Task: estimate the HSE result for orthorhombic Na2AgCl3 (space group Immm, No. 71) (remark: without LO-TO splitting).
Answer: highest Γ-point phonon frequency 177 cm-1